First-principles data

Crystal; Case; Functional; Remark; Result
α-quartz SiO2; interstitial C, q = -2, point group C1; r²SCAN; -; "d(C–O) at the defect 1.456 Å; net spin magnetic moment 0 μB"
gaseous hexacarbonylmolybdenum (Mo(CO)6); "C atom (bonded to O and Mo; one of 6 alike), molecule in isolation"; r²SCAN+rVV10; -; "carbon–oxygen bond length 1.14 Å; carbon–molybdenum bond length 2.05 Å"
monoclinic HfO2; complex formed by C substituting for O and Si substituting for Hf, charge state +3, 3-fold coordinated O site, C1 symmetry; RPBE at r²SCAN's lattice; -; "length of the shortest C–O bond at the defect center 1.336 Å; interatomic distance d_Si–O from the defect Si, averaged over 2 adjacent O atoms 1.751 Å"
bare Rh(111) slab; "C atom (in C10H10Co2O4; bonded to O and Co, and to Rh of the surface) of reacted dicobalt hexacarbonyl tert-butylacetylene (split into C10H10Co2O4 (on Rh) and 2 × CO (on Rh)), surface coverage 1.01 nm⁻²"; r²SCAN+rVV10; other products may be lower; "carbon–oxygen bond length 1.17 Å; carbon–cobalt bond length 1.85 Å; interatomic distance of the C-Rh bond (adsorbate to substrate) 2.01 Å; vertical position with respect to the top non-H surface atom prior to adsorption 2.1 Å"
bare Si(100), with buckled dimers (p(2×2)); C atom (bonded to O and 2 C, and to Si of the surface) of intact adsorbed acetone, coverage 0.85 per nm²; r²SCAN+rVV10; -; "carbon–oxygen bond length 1.47 Å; length of the C–C bond 1.51 Å; interatomic distance of the C-Si bond (adsorbate to substrate) 1.99 Å; vertical position with respect to the top non-H surface atom prior to adsorption 1.5 Å"
bare Cu(111) slab; "C atom (bonded to O and 2 C; one of 2 alike) of intact adsorbed acetylacetone (enol), surface coverage 1.14 nm⁻²"; r²SCAN+rVV10; -; "carbon–oxygen bond length 1.27 Å; lower end of the C–C bond-length range 1.42 Å; largest bond length d(C–C) 1.49 Å; vertical position with respect to the top non-H surface atom prior to adsorption 2.9 Å"
bare Ir(111) slab; C atom (bonded to O, and to Ir of the surface) of intact adsorbed CO, surface coverage 0.98 nm⁻²; r²SCAN+rVV10; -; "carbon–oxygen bond length 1.15 Å; interatomic distance of the C-Ir bond (adsorbate to substrate) 1.83 Å; vertical position with respect to the top non-H surface atom prior to adsorption 2.1 Å"
gaseous dimanganese decacarbonyl (Mn2(CO)10); "C atom (bonded to O and Mn; one of 10 alike), molecule in isolation"; r²SCAN+rVV10; -; "carbon–oxygen bond length 1.14 Å; carbon–manganese bond length 1.84 Å"
Mo(110)-(2×1) with 0.5 ML of O in threefold hollow sites; "C atom (in CO; bonded to O, and to 3 Mo of the surface) of reacted W(CO)6 (split into C5O5W (on Mo and O) and CO (on Mo)), surface coverage 0.89 nm⁻²"; r²SCAN+rVV10; other products may be lower; "carbon–oxygen bond length 1.17 Å; closest C–Mo contact distance to the surface 2.00 Å; maximum bond length r_max(C–Mo_surf) 2.61 Å; vertical position with respect to the top non-H surface atom prior to adsorption 0.6 Å"
gaseous 4-methylamino-3-penten-2-one (Hacnac); C atom (bonded to O and 2 C), molecule in isolation; r²SCAN+rVV10; -; "carbon–oxygen bond length 1.25 Å; lower end of the C–C bond-length range 1.43 Å; largest bond length d(C–C) 1.51 Å"
gaseous bis(acetylacetonato)tin (Sn(acac)2); "C atom (bonded to O and 2 C; one of 4 alike), molecule in isolation"; r²SCAN+rVV10; -; "carbon–oxygen bond length 1.26 Å; lower end of the C–C bond-length range 1.41 Å; largest bond length d(C–C) 1.50 Å"
bare (110) face of RuAl; C atom (bonded to O and Mo, and to 2 Ru of the surface) of intact adsorbed Mo(CO)6, surface coverage 1.00 nm⁻²; r²SCAN+rVV10; at best metastable, as a reacted form is lower; "carbon–oxygen bond length 1.23 Å; carbon–molybdenum bond length 2.39 Å; closest C–Ru contact distance to the surface 1.93 Å; maximum bond length r_max(C–Ru_surf) 2.30 Å; vertical position with respect to the top non-H surface atom prior to adsorption 1.6 Å"
bare CoSi2(111) slab whose topmost trilayer is Si–Co–Si; C atom (bonded to O and 2 C) of intact adsorbed acetylacetone (enol), surface coverage 0.91 nm⁻²; r²SCAN+rVV10; -; "carbon–oxygen bond length 1.30 Å; lower end of the C–C bond-length range 1.41 Å; largest bond length d(C–C) 1.48 Å; vertical position with respect to the top non-H surface atom prior to adsorption 2.6 Å"